compound  symmetry  system  functional  ΔE_f [eV]
Ga7P3As2Sb2  Cm  neutral Ga vacancy defect (next to 4 Sb), supercell size: 42 atoms, reference: pure elements  SevenNet-0 (machine-learned potential)  0.40